| compound | space group | theory | m*_DOS,h [m₀] | valence-band effective DOS at 300 K [per cm³] | energy separation between the two highest valence bands [eV] |
|---|---|---|---|---|---|
| AlS | C2/m, monoclinic | r²SCAN+rVV10 | 3.3 | 1.5e+20 | 1.26 |